When CsBeBr$_{3}$ in C2/m, No. 12 is calculated with r²SCAN+rVV10, the energy above hull is 0.0 meV/atom, the cohesive energy is 3.40 eV/atom and the density is 3.99 g/cm³.
When RbTlSn$_{2}$Br$_{6}$ in C2/c, No. 15 is calculated with r²SCAN+rVV10, the energy above hull is 52 meV/atom, the cohesive energy is 2.97 eV/atom, the density is 4.60 g/cm³ and the formation energy with spin-orbit coupling is -1.044 eV/atom.